First-principles data

r²SCAN+rVV10 run on orthorhombic (Pca2_1) Hf0.5Zr0.5O2(001) ferroelectric capacitor with Ti-terminated TiN(111) electrodes at zero bias, 8 cation planes thick, ordered alloy, rock-salt TiN strained to fit the film, abrupt single-domain model, polarization counted from cubic fluorite, with Sc in place of all the outermost cations and 1/2 O removed for each outermost cation at its top interface, polarized away from the top interface (remark: not checked against measurements; the film became distorted at an interface; the reference film became distorted at an interface) finished: shift of the top interface's electron barrier from the stoichiometric interface's = 1.04 eV
r²SCAN+rVV10 run on a shorted capacitor of polar (Pca21) Hf0.5Zr0.5O2 (111) between Rh(111) electrodes, 6 cation planes thick, ordered alloy, fcc Rh strained to fit the film, abrupt single-domain model, polarization counted from cubic fluorite, with 1/2 F added for each outermost cation at its top interface, polarized toward the top interface (remark: not checked against measurements; rough, as the potential in the film isn't linear; the film became distorted at an interface) finished: shift of the top interface's electron barrier from the stoichiometric interface's = 0.35 eV